## Sn-decorated Σ7(321)/[-111] STGB in fcc-Rh, solute coverage of 1.23 nm⁻²
RPBE results
remark: the same calculation in r2SCAN missed its lab check
segregation energy at the most stable site, relative to the most stable site in bulk Rh (negative = bound): -0.30 eV